Formula  Case  Theory  Mean bond length from Nb to the ligand's sulfuryl O [Å]  Nb–O(H) bond length (avg.) [Å]  ⟨r(Nb–OH2)⟩ [Å]  Number of hydrogen bonds donated to outer-sphere water molecules  Count of accepted hydrogen bonds from outer-sphere water
[Nb(SO₄)(OH)₃(H₂O)₂] in water  octahedral, singlet, ligand bound by 1 sulfuryl O; ligand, in any protonation state: sulfate  B3LYP-D4/C-PCM with 12 explicit outer waters  2.062  1.874  2.211  5  4